{"compound": "Nb₃S₃SeTe₂", "space_group": "No. 8", "method": "TASK", "near-Fermi-level density of states (DOS, window half-width ≈ 0.2 eV) [states/eV per atom]": 0.796}
{"compound": "Si₄Ti₃", "space_group": "No. 139", "method": "r2SCAN", "near-Fermi-level density of states (DOS, window half-width ≈ 0.2 eV) [states/eV per atom]": 0.817}